Q: What does r2SCAN + SOC + Boltzmann transport with a constant relaxation time give for L21 Ni2NbSn (r2SCAN-relaxed structure) (remark: the same calculation in r2SCAN missed its lab check on Hall coefficients for a constant mean free path; the lattice has imaginary phonons at 295 K in one or more functionals)?
A: The ordinary RH at 295 K (low-field limit, negative if electron-like) is -2.86 ×10⁻¹⁰ m³/C.

Task: estimate the r²SCAN result for a Ga atom (bonded to 4 O; 3.52 Å from the defect) at interstitial H (charge -1; as a hydroxyl; nearest metals Zn at 2.3 Å, Zn at 2.5 Å, In at 2.6 Å, In at 2.6 Å and Ga at 3.0 Å) in melt-quenched amorphous InGaZnO4 (quench rate 3 K/ps) (remark: such values missed their lab check; a learned potential made the glass; it may ionize in a larger cell; metals trap two of the electrons, and in HSE06 such forms are almost never as stable as charge +1; the sign means little, as η is near 1).
Answer: ⁷¹Ga quadrupolar coupling constant C_Q -13.8 MHz and EFG tensor asymmetry 0.90

Task: estimate the transition-state theory on optB88-vdW//r2SCAN+rVV10 result for dichlorobis(cyclopentadienyl)hafnium adsorbed on methylated amorphous SiO2 with 2.8 Si-CH3/nm² and 1.4 OH/nm² (model of SiOCH) (simulation cell cross-section 1.45 nm²) (remark: not checked against measurements; one patch of a glass that a learned potential made; the slab may have a lower form).
Answer: Arrhenius activation energy Ea,des for desorption of the intact molecule, T = 250 °C 0.97 eV, log10 k_des (k_des in s⁻¹) for desorption of the intact molecule at 150 °C 6.7, log10 k_des (k_des in s⁻¹) for desorption of the intact molecule at 250 °C 9.0, log10 k_des (k_des in s⁻¹) for desorption of the intact molecule at 350 °C 10.5 and log10 k_des (k_des in s⁻¹) for desorption of the intact molecule at 450 °C 11.5

Q: What does HSE06 + transition-state theory with r2SCAN prefactors give for an interstitial H2 molecule in amorphous In-Zn oxide (In:Zn = 5:1) (mean over sites beside voids) (remark: a learned potential made the glass; not checked against measurements)?
A: The log10 of the lowest-barrier reaction rate (per second) from H2 to metal-bound H and hydroxyl at 100 °C in charge state 0 is 4.0, the log10 of the lowest-barrier reaction rate (per second) from H2 to metal-bound H and hydroxyl at 250 °C in charge state 0 is 6.4 and the log10 of the lowest-barrier reaction rate (per second) from H2 to metal-bound H and hydroxyl at 400 °C in charge state 0 is 7.8.

Q: What does HSE06 ΔSCF on r2SCAN+rVV10 geometries give for an F atom (bonded to Al of the surface) of reacted HF (split into F (on Al) and H (on O)) on clean α-Al2O3(0001) surface (adsorbed at a surface density of 0.73 × 10¹⁴ per cm²) (remark: its lab check passed, but had no case like this; other products may be lower)?
A: The F 1s binding energy (referenced to the vacuum level of the adsorbate-free surface, calibrated to one measured line) is 689.48 eV.

Q: What does r²SCAN give for a-InGaZnO (In:Ga:Zn = 1:2:1) with one O atom replaced by N (charge +1, as N bonded to an O, with O bonded to Ga at 1.94 Å, Zn at 2.16 Å, and N bonded to Ga at 1.96 Å, Ga at 2.04 Å, Ga at 2.06 Å) (remark: a learned potential made the glass)?
A: The O–N distance is 1.521 Å, the highest local vibrational mode frequency of the defect (harmonic, frozen host) is 767 cm-1, the Bader charge q_Bader of that O is -0.89 e and the Bader charge q_Bader of that N is -0.92 e.

Q: What does transition-state theory on HSE06-D3(BJ)//r2SCAN+rVV10 give for the reaction N-H* + HfCl4 → N-HfCl3* + HCl on a-Si2N2O with mixed termination (1.7 NH2 + 3.4 OH + 3.4 NH per nm²) (1.18 nm² surface unit cell, gas-phase pressure of 10 Pa) (remark: r2SCAN+rVV10 missed its lab check on sticking probabilities; a lower path may exist; includes a surface proton's move; its edge-sharing tetrahedra may be unusually reactive; one patch of a glass that a learned potential made; the slab has a lower form; with estimated vibrations)?
A: The log10 of the net rate per site in s⁻¹ at 150 °C, ignoring competing reactions is -7.0, the log10 of the net rate per site in s⁻¹ at 250 °C, ignoring competing reactions is -3.3, the log10 of the net rate per site in s⁻¹ at 350 °C, ignoring competing reactions is -0.8 and the log10 of the net rate per site in s⁻¹ at 450 °C, ignoring competing reactions is 0.6.

Task: estimate the r2SCAN+rVV10 result for AlEt3 adsorbed on bare InP(110) (molecularly adsorbed at 0.68 per nm²) (remark: this method missed its lab check; counts from the monomer, though the vapour can be largely dimers).
Answer: binding energy to the surface (negative if bound) -1.74 eV

Task: estimate the r2SCAN with semicore states result for an O atom (bonded to 2 In and 1 Zn at 2.06 to 2.12 Å) in a-InGaZnO (In:Ga:Zn = 2:1:1) (quenched structure 6, no defects) (remark: such values missed their lab check; a learned potential made the glass).
Answer: NQCC C_Q for ¹⁷O -2.74 MHz

Task: estimate the scalar-relativistic MP2 result for an isolated Co⁰–Ag⁰ atom pair (energies in the center-of-mass system, collision at zero impact parameter, lowest state found) (remark: not checked against measurements).
Answer: distance of closest approach at 1 eV 1.857 Å, distance of closest approach at 3 eV 1.753 Å, distance of closest approach at 10 eV 1.563 Å, distance of closest approach at 300 eV 0.824 Å, distance of closest approach at 1000 eV 0.607 Å and distance of closest approach at 3000 eV 0.4344 Å

Q: What does transition-state theory on r2SCAN+rVV10 give for the reaction SiH2Cl2(g) → SiH2Cl* + Cl* (dissociative adsorption; the two halves go to the two atoms of one dimer) at whichever two nearby dimer atoms give the lowest path (bare Si and bare Si) on clean Si(001)-2×1 with −3.0% in-plane biaxial strain (periodic surface cell, 2.22 nm²) (remark: this method missed its lab check on barriers)?
A: The log10 of the surface reaction rate constant in s⁻¹, starting from the adsorbed state, at 800 °C is 11.4 and the log10 of the surface reaction rate constant in s⁻¹, starting from the adsorbed state, at 1000 °C is 11.5.

Q: What does r²SCAN give for W(Al) in wurtzite AlN (space group P63mc) (lowest-energy configuration for each charge state) (remark: not checked against measurements)?
A: The lowest of the three principal elastic dipole components, charge +2, Fermi level pinned to the VBM (positive = lattice dilation) is 2.0 eV, the second-largest principal value of the elastic dipole tensor Pij at q = +2 with the Fermi level at the valence band edge (positive sign for expansion) is 4.4 eV and the maximum principal elastic dipole, charge +2, EF − E_VBM = 0 (positive for expansion) is 15.2 eV.

Task: estimate the CCSD(T)//ωB97X-D3(BJ) result for the gas-phase dissociative ionization e⁻ + AlH2(tBu) → AlH(tBu)⁺ + H + 2 e⁻ (remark: not checked against measurements).
Answer: 0 K thermochemical threshold energy 9.97 eV

Q: What does PBE0-D3(BJ)//ωB97X-D3(BJ) give for the gas-phase dissociative electron attachment e⁻ + SeCl(OEt) → Se(OEt) + Cl⁻ (remark: not checked against measurements)?
A: The 0 K thermochemical threshold energy is -0.83 eV.

Q: What does harmonic transition-state theory on rev-vdW-DF2 give for the MoO(OH)(a) + H(a) → MoO(a) + H2O(a) step on a β-Mo2N(001) slab with both Mo and N in the terminating layer (remark: this method missed its lab check on barriers; the program warned about an electronic state; the saddle is only one stage's, and another may be higher; DFT didn't follow the whole path)?
A: The log10 of the forward rate constant in s⁻¹ at 200 °C, per site at unit coverages is -11.4, the log10 of the forward rate constant in s⁻¹ at 300 °C, per site at unit coverages is -7.1, the log10 of the forward rate constant in s⁻¹ at 400 °C, per site at unit coverages is -4.1 and the log10 of the reverse rate coefficient in s⁻¹ per surface site at 300 °C, for unit coverages of the reacting species is 10.8.

Q: What does PBEsol (partly with r2SCAN force constants) + T-matrix and Boltzmann transport give for O(Ge) in Ge-I (charge state -1, 1 unpaired electron, off-center O, resembling a vacancy-interstitial pair, phonon-carrier scattering neglected, defect concentration 1×10²⁰ cm⁻³) (remark: the same calculation in r2SCAN missed its lab check on dopants that give free carriers; leaves out scattering by the defect's spin or reorientation; from a small supercell, whose images affect the defect strongly; the host's gap nearly or wholly closes in this functional; rough, as an atom is too loosely held to be harmonic; the force constants are rough; sensitive to a small gap between the defect's levels)?
A: The κL at 200 K is 22.6 W/m-K, the κL at 400 K is 14.6 W/m-K and the κL at 600 K is 10.9 W/m-K.

Task: estimate the r2SCAN+rVV10//rev-vdW-DF2 result for the surface reaction HCOOH(ad) → CHOH(ad) + O(ad) on ethylbenzene-modified Ru(0001) (1.3 molecules nm⁻²) (1.59 nm² cell, PhEt: ethylbenzene) (remark: the same calculation in rev-vdW-DF2 missed its lab check on clean surfaces' barriers; an adsorbed state may be short-lived).
Answer: Ea,rev (from separately adsorbed products) 1.07 eV

Task: estimate the r2SCAN+rVV10 result for polar Pca2₁ ZrO2 containing Ga on 6.25% of cation sites together with compensating O-site vacancies on 1.56% of O sites (Zr30Ga2O63 SQS (one configuration), (001) film, in-plane strain +1% biaxial, single domain, long axis labelled 1, polarization axis labelled 3 with its sense taken from the fluorite parent) (remark: not checked against measurements).
Answer: second-order elastic constant C11 280 GPa, second-order elastic constant C22 366 GPa, second-order elastic constant C33 372 GPa, second-order elastic constant C23 123 GPa, second-order elastic constant C13 90 GPa and second-order elastic constant C12 99 GPa

Task: estimate the rev-vdW-DF2 result for single In adatom on a freestanding 1T-SnS2 monolayer (remark: such values missed their lab check).
Answer: transition level ε(2+/1+) measured from the VBM -0.98 eV, transition level ε(2+/1+) measured down from the CBM 2.46 eV and ε(+2/+1) − E_vac -7.92 eV

Task: estimate the PBEsol on r2SCAN+rVV10 geometries result for a free-standing (112) film of 8 cation layers cut from tetragonal (P42/nmc) Hf0.5Zr0.5O2 (indexed on a 3.6 × 3.6 × 5.2 Å cell, Hf and Zr in alternate planes, 2×1 cell, bare) (remark: not checked against measurements).
Answer: E(parent bulk) − E(monoclinic P21/c bulk) 106.6 meV per cation

Q: What does scalar-relativistic r2SCAN give for an isolated pair of neutral Ca and Hf atoms (lowest electronic state found, the interaction energy over the bare nuclei's repulsion) (remark: not checked against measurements; lacks spin-orbit coupling, which matters here)?
A: The screening function φ(2.8 Å) is -8.63e-05.

Q: What does r2SCAN+rVV10 give for the 3-cation-layer rutile (P42/mnm) TiO2(110) slab in vacuum (unpassivated) (remark: not checked against measurements)?
A: The avg. bond length of surface O (CN = 2) is 1.83 Å, the average Bader charge on surface O atoms bonded to 2 cations is -1.04 e, the avg. bond length of surface O (CN = 3) is 1.96 Å and the average Bader charge on surface O atoms bonded to 3 cations is -1.19 e.

Task: estimate the rev-vdW-DF2 on r2SCAN+rVV10 geometries result for the reaction Si-Si + HF → Si-F + H-Si of one molecule with one Si-Si bond in a-SiO_x with x = 1.75 (simulation cell: Si40O70) (at one 2.35 Å bond picked for a low product, with the attacked Si bonded to 3 O and 1 Si, and the leaving Si to 3 O and 1 Si at angles of 106°, 111° and 113° to the bond) (remark: not checked against measurements; the glass is a bond-switching model).
Answer: pre-reaction complex (PRC) formation energy from the free gas molecule and the empty glass host -0.42 eV

Task: estimate the scalar-relativistic r2SCAN result for an isolated pair of neutral Zr and Pb atoms (lowest electronic state found, spin-unrestricted).
Answer: ⟨S²⟩ at 0.8 Å 2.00, ⟨S²⟩ at 0.9 Å 2.00, ⟨S²⟩ at 1 Å 2.00, ⟨S²⟩ at 1.1 Å 2.01, ⟨S²⟩ at 1.2 Å 2.01 and ⟨S²⟩ at 1.3 Å 2.01